| crystal | symmetry | theory | remark | CBM effective mass [mₑ] |
|---|---|---|---|---|
| Ba2SrPbTe4 | P2/m | DFT (r2SCAN) | doubtful | 0.41 |